orthorhombic TbAsSe (space group #62), at 600 K / r2SCAN meta-GGA (remark: metallic, and in good metals electrons carry most of the heat; the lattice part leaves out scattering by electrons, so may be too high) / lattice thermal conductivity (a) 1.5 W/(m K) / lattice thermal conductivity (b) 3.7 W/(m K) / lattice thermal conductivity (c) 3.2 W/(m K)
triclinic Ba3Al4O9 (space group #2), at 600 K / r2SCAN meta-GGA / lattice thermal conductivity (a) 1.3 W/(m K) / lattice thermal conductivity (b) 1.7 W/(m K) / lattice thermal conductivity (c) 1.8 W/(m K)